First-principles data

1. TiNbCo2Pt2Al2 (#21): PBEsol N(E) within ~0.4 eV of EF 0.678 states/eV per atom, spin polarization ratio near the Fermi energy 22.63 %, GH 56.76 GPa, Young's modulus (Voigt–Reuss–Hill average) 155.8 GPa, ω_max(Γ) of the simulation cell 375.4 cm⁻¹, max. atomic spin moment ms 0.452 Bohr magnetons
2. TaIrSi (#62), Hf atom occupying a Ta lattice site, 25% Hf: HISS N(E) within ~0.4 eV of EF 0.252 states/eV per atom
3. Pd3Cu4 (#148), Zn atom occupying a Pd lattice site, 16.7% Zn: r2SCAN (remark: doubtful: the average over energy may be far from the value at the Fermi level itself, and can even change the other way) N(E) within ~0.4 eV of EF 0.351 states/eV per atom
4. HfNb2C3 (#164): HSE06 N(E) within ~0.4 eV of EF 0.240 states/eV per atom
5. TaWMoP3 (#187), Ag atom occupying a Mo lattice site, 1 in 6: r2SCAN N(E) within ~0.4 eV of EF 0.392 states/eV per atom
6. Y2Au2Pb (#136), Sb atom occupying a Pb lattice site, 1 in 8: HISS N(E) within ~0.4 eV of EF 0.330 states/eV per atom
7. Hf4Ti3N7 (R3m), O substituting for N (site 7 of 7), 4.76% O: PBEsol N(E) within ~0.4 eV of EF 0.362 states/eV per atom
8. Ni7Si (#225), Al atom occupying a Si lattice site, 1 in 4: PBEsol N(E) within ~0.4 eV of EF 1.291 states/eV per atom, net magnetic moment of the simulation cell (spin only) 9.696 Bohr magnetons, max. atomic spin moment ms 0.499 Bohr magnetons